Computed values

compound & case & theory & remark & quadrupole coupling C_Q of ⁶⁷Zn [MHz] & field-gradient asymmetry η \\
\hline
amorphous InGaZnO4 (a-InGaZnO4) & Zn atom (bonded to 4 O; 3.76 Å from the defect) at an O vacancy (charge 0; the missing O was bonded to 2 Ga and 1 Zn; nearest metals Ga at 1.3 Å, Zn at 1.9 Å, Ga at 2.5 Å, Ga at 3.1 Å and Zn at 3.4 Å) & DFT (r2SCAN) & such values missed their lab check; a learned potential made the glass; the sign means little, as η is near 1 & 23.6 & 0.98 \\